- Mo((CH3)3CN)2Cl2 adsorbed on Mo(110) precovered with 9.1 NH per nm², A = 1.75 nm²: r²SCAN+rVV10//rev-vdW-DF2 (remark: the same calculation in rev-vdW-DF2 missed its lab check on clean surfaces; the layer rearranges into a higher form than its reference, and a lower one may exist; an adsorbed state may be short-lived; it may split as it lands; the layer has a lower arrangement that the search missed) adsorption energy difference from the bare surface (positive if weaker) 2.05 eV
- lone Ge adatom on Cl/Si(111) with every first-layer Si atom bearing one Cl: r²SCAN+rVV10 (remark: not checked against measurements; one such structure, met by chance) adsorption energy referenced to the free atom, for the incorporated or reconstructed state -2.492 eV
- Sb substituting for Si at the coincidence interface of tetragonal MoSi2(110) with O-terminated α-quartz SiO2(0001), most open Si site substituted (one solute per 1.59 nm²), 9:7 commensurate cells, misorientation 19°, SiO2 strains 4.4% and 4%: r²SCAN (remark: not checked against measurements; an idealized interface, with no sites tried inside the SiO2; the partner has distorted) ΔE_seg from a substitutional site in bulk MoSi2 (negative = attractive) -1.87 eV
- water-induced splitting of the Si–N linkage of Si(OH)3-NHSiH3 (a molecular model of silicon nitride) in aqueous media, associative pathway in pure water, 4 extra explicit H2O: PBE0-D3(BJ)/SMD//B3LYP-D4 (remark: this method missed its lab check) Gibbs free energy of the product complex relative to the separated reactants at 25 °C -20.9 kJ mol⁻¹
- wurtzite gallium(III) nitride, H–As defect pair (H(i)–As(N)), charge 0, spin 1/2, about Cs symmetry, nucleus: As with 4 Ga at 2.27 to 2.30 Å, part of the defect, 3.21 Å from the atom with the most spin: r²SCAN on HSE06 geometries (remark: this charge is never the stable one) integrated spin magnetization in the atom's Voronoi volume 0.005 electrons
- isolated Ta adatom on Ni(100): transition-state theory on r²SCAN+rVV10 with RPBE's prefactor (remark: this method missed its lab check on barriers) hop frequency per pathway in the easiest direction at 25 °C 4.4e-06 s⁻¹, hop frequency per pathway in the easiest direction at 100 °C 0.016 s⁻¹, hop frequency per pathway in the easiest direction at 250 °C 180 s⁻¹, hop frequency per pathway in the easiest direction at 400 °C 33000 s⁻¹
- reaction step Ta(NH3)F5(ad) → Ta(NH2)(HF)F4(ad) over ε-TaN(10-11) with nitrogen termination: harmonic transition-state theory on RPBE//rev-vdW-DF2 (remark: the barrier may be far too high, as the path may not begin at the reactant's lowest pose; only an estimate, as no saddle converged) log10(k_−1/s⁻¹), reverse step, T = 300 °C -0.3
- reaction RhCp(CO)2* → Rh(CO)2* + (Cp)* on Rh(111) precovered with 5.7 CO per nm², A = 1.57 nm²: rev-vdW-DF2 (remark: DFT didn't follow the whole path) d(Rh–C) at the transition state for the bond being cleaved 2.17 Å, modulus of the imaginary harmonic frequency of the transition structure on a rigid slab 108 cm^-1, net Bader charge of the adsorbate at the transition state 0.13 e, ΔE_ZPE‡ for the forward reaction -0.09 eV
- zinc-blende ZnSe, Se-on-Zn antisite defect, spin state with total moment 0 μB for defect charge +2 and 1 μB for defect charge +1: DD-r²SCAN transition level ε(2+/+) measured from the VBM 0.28 eV, transition level ε(2+/+) measured down from the CBM 2.53 eV
- monoclinic hafnium dioxide, Co interstitial, charge state -1: r²SCAN net Bader charge of one oxygen atom located 1.9 Å from the center of the defect, for the lower-valued of 2 kinds of site there -1.33 e, O QTAIM charge (single atom, 1.9 Å from the defect centre, higher-valued of 2 site types there) -1.25 e, Bader atomic charge at a single O site (distance to defect centre: 2.0 Å) -1.29 e, Bader atomic charge at a single O site (distance to defect centre: 2.3 Å) -1.35 e, Hf Bader charge averaged over 2 atoms of the type with the lower signed value among 2 types 2.6 Å from the defect center 2.50 e, Hf QTAIM charge (single atom, 2.6 Å from the defect centre, higher-valued of 2 site types there) 2.55 e
- polar Pca2₁ Hf0.5Zr0.5O2 containing Lu on 6.25% of cation sites together with compensating O-site vacancies on 1.56% of O sites, lattice-matched to the polar phase's (001) plane under 0% biaxial strain, own minimum-energy orientation, cation disorder from a single Hf15Zr15Lu2O63 SQS: HSE06 on r²SCAN+rVV10 geometries (remark: not checked against measurements) highest occupied electronic level measured from that of the polar Pca2_1 film, with energies lined up at the anions 0.00 eV, ΔE_CBM vs polar Pca21 film (anion alignment) 0.00 eV
- monoclinic ZrO2 (P21/c), C on O's site next to Hf on Zr's site, charge -1, spin 1/2, on the O site with 4 Zr at a mean 2.21 Å, about C1 symmetry, nucleus: Zr with 6 O at 2.06 to 2.33 Å and 1 C at 2.19 Å, 2.19 Å from the atom with the most spin: r²SCAN on HSE06 geometries (remark: this charge is never the stable one; the isotropic part lacks core polarization; in a test radical the isotropic part was over 25% off the all-electron value) ⁹¹Zr anisotropic hyperfine coupling constant b (A∥ = a + 2b) -7.28 MHz
- hydroxylated (0001) surface of α-Al2O3 with a bridging OH density of 15.3 nm⁻², Ga atom (in C2H5Ga; bonded to C, and to 3 O of the surface) of the adsorbed product of the step O-H* + O-GaEt2* → (O)2GaEt* + C2H6 (earlier: GaEt3 binds at O-H and loses Et as C2H6), surface coverage 0.73 nm⁻²: r²SCAN+rVV10 (remark: the product may have lower forms) r(Ga-C) 1.96 Å, length of the shortest bond from gallium to surface oxygen 1.79 Å, d_max(Ga–O) to the surface 2.04 Å, height along the surface normal, measured from the adsorbate-free slab's topmost heavy atom 0.8 Å
- tmeda* → CH3N(CH2)CH2CH2N(CH3)CH3* + H* on Co/Si-terminated CoSi2(110), tmeda: tetramethylethylenediamine: rev-vdW-DF2 d(C–H) at the transition state for the bond being cleaved 1.65 Å, modulus of the imaginary harmonic frequency of the transition structure on a rigid slab 763 cm^-1, net Bader charge of the adsorbate at the transition state -0.04 e, ΔE_ZPE‡ for the forward reaction -0.19 eV
- wurtzite Al0.67Sc0.33N with Mg on 4.17% of the cation sites and Ti on 4.17% of the cation sites, stress-free, one quasi-random Al28Sc16Ti2Mg2N48 cell, uniform polarization reversal through the layered hexagonal structure: LDA (remark: the same calculation in r2SCAN+rVV10 missed its lab check; real films switch at far lower fields) homogeneous-switching coercive field from the path's steepest slope, forward 4.9 MV/cm, Ec,int from the path's maximum slope, backward direction 4.1 MV/cm
- Cu(P(CH3)3)(acac) adsorbed on Al-terminated θ-CuAl2(001) precovered with 8.2 O per nm², 1.83 nm² cell, acac: acetylacetonate: r²SCAN+rVV10//rev-vdW-DF2 (remark: the same calculation in rev-vdW-DF2 missed its lab check on clean surfaces; the surface itself rearranges; the layer rearranges into a lower form than its reference; it may split as it lands; a bond is so stretched that an adsorbate may be little more than its pieces; the search may have missed a lower arrangement of the layer; it binds differently on the clean surface) adsorption energy difference from the bare surface (positive if weaker) -0.41 eV